DFT results

Crystal & Space group & Method & Electron occupation of the 2p subshell per boron atom & Barycentre of the filled part of the B 2p band referenced to the Fermi energy [eV] & Electron occupation of the 2p subshell per carbon atom & Barycentre of the filled part of the C 2p band referenced to the Fermi energy [eV] \\
\hline
ThPt2B2C & I4/mmm & r2SCAN & 2.4 & -5.57 & 3.3 & -4.87 \\